First-principles data

At the PBEsol level, BAl2As2Sb (space group Imm2) shows a volume per atom of 21.2 Å3/atom.